orthorhombic Ba₂SbNbO₆ (space group Pmm2, no. 25) / rev-vdW-DF2 / DOS within ~0.2 eV of EF 0.130 states/eV per atom